formula, space group, system, functional, remark, result
β-Si3N4, P63/m, "Sb on N's site, on the N site with 3 Si neighbours at a mean 1.74 Å, net spin 0 μB at charge -2 and 1 μB at charge -3", HSE06, it has rearranged away from the named sites; one charge is never the lowest (negative U); such energies were too low in their lab check, vertical photoionization energy for electron emission from charge state -3 1.64 eV; vertical emission energy for radiative hole capture at charge state -3 4.12 eV
monoclinic ordered Hf₀.₅Zr₀.₅O₂, "Pc, monoclinic", "hafnium-site magnesium (Mg_Hf), spin magnetic moments of 1 and 0 μB in charge states +1 and 0, respectively, metastable in charge state 0", HISS, the same atoms are lower as another defect; the host also self-traps holes; such values missed their lab check, vertical optical transition energy for hole ionization at q = +1 3.02 eV
monoclinic hafnium dioxide, "P2₁/c, monoclinic", "oxygen-site selenium (Se_O), at the O site with 4 Hf neighbors (average distance 2.20 Å), spin moment 1 μB in the +5 charge state and 0 μB in the +4 charge state", DD-r²SCAN, it has rearranged away from the named sites; one charge is never the lowest (negative U); an unsure charge correction; the host also self-traps holes; such values missed their lab check, vertical optical transition energy for hole ionization at q = +5 1.42 eV
wurtzite gallium mononitride, "P6₃mc, hexagonal", "gallium-site arsenic (As_Ga), total magnetic moment 0 μB for q = +2 and 1 μB for q = +1", DD-r²SCAN, one charge is never the lowest (negative U); such values missed their lab check, vertical photoionization energy for electron emission from charge state +1 2.18 eV; vertical emission energy for radiative hole capture at charge state +1 1.51 eV
diamond cubic elemental silicon, "Fd3̄m, cubic", "antimony-chlorine pair (Sb_Si–Clᵢ), total magnetic moment 0 μB for q = +2 and 1 μB for q = +1", DD-r²SCAN, one charge is never the lowest (negative U); the pair isn't bound at some charges; such values missed their lab check, vertical photoionization energy for electron emission from charge state +1 0.80 eV; vertical emission energy for radiative hole capture at charge state +1 0.35 eV
monoclinic indium gallium zinc oxide (InGaZnO₄), "P2/m, monoclinic", "native gallium interstitial (Gaᵢ), no cation disorder, net spin moment 1 μB in charge state +2 and 0 μB in charge state +1, charge state +1 being a metastable configuration", HISS, one charge is never the lowest (negative U); the same atoms are lower as another defect; such values missed their lab check, vertical photoionization energy for electron emission from charge state +1 1.81 eV; vertical emission energy for radiative hole capture at charge state +1 2.23 eV
zinc-blende InP, F-43m, "Ga on P's site, net spin 1 μB at charge -1 and 0 μB at charge -2", r²SCAN, such energies were too low in their lab check, vertical photoionization energy for electron emission from charge state -2 0.36 eV; vertical emission energy for radiative hole capture at charge state -2 0.67 eV
monoclinic ZrO2, P21/c, "Rh on Zr's site, net spin 0 μB at charge -1 and 1 μB at charge -2", r²SCAN, one charge is never the lowest (negative U); such energies were too low in their lab check, vertical photoionization energy for electron emission from charge state -2 2.10 eV
zinc-blende GaAs, F-43m, "vanadium (V, which isn't a vacancy) on Ga's site, net spin 2 μB at charge 0 and 3 μB at charge -1", DD-r²SCAN, such values missed their lab check, vertical photoionization energy for electron emission from charge state -1 0.30 eV; vertical emission energy for radiative hole capture at charge state -1 1.05 eV
diamond-cubic germanium, "Fd3̄m, cubic", "carbon-hydrogen pair (C_Ge–Hᵢ), spin magnetic moments of 1 and 0 μB in charge states 0 and -1, respectively, metastable in charge state -1", HSE06, such energies were too low in their lab check, vertical photoionization energy for electron emission from charge state -1 0.48 eV; vertical emission energy for radiative hole capture at charge state -1 0.31 eV
monoclinic gallia, -, "oxygen-site arsenic (As_O), on O bonded to 3 Ga at 1.91 Å on average, magnetization 0 μB per cell at charge +1 and 1 μB per cell at charge 0, not the lowest-energy form at charge +1", r²SCAN, a lower electronic state was found; one charge is never the lowest (negative U); such energies were too low in their lab check, vertical photoionization energy for electron emission from charge state 0 2.55 eV
4H-carborundum, -, "magnesium-vacancy pair (Mg_Si–Vac_C), hexagonal (h) C site and quasicubic (k) Si site, spin moment 1 μB (q = -1) and 0 μB (q = -2), metastable at q = -1", HSE06, such energies were too low in their lab check, vertical photoionization energy for electron emission from charge state -2 0.78 eV; vertical emission energy for radiative hole capture at charge state -2 2.36 eV
α-quartz silicon(IV) oxide, -, "sodium interstitial (Naᵢ), total magnetic moment 0 μB for q = +1 and 1 μB for q = 0", r²SCAN, one charge is never the lowest (negative U); such energies were too low in their lab check, vertical photoionization energy for electron emission from charge state 0 3.48 eV; vertical emission energy for radiative hole capture at charge state 0 3.13 eV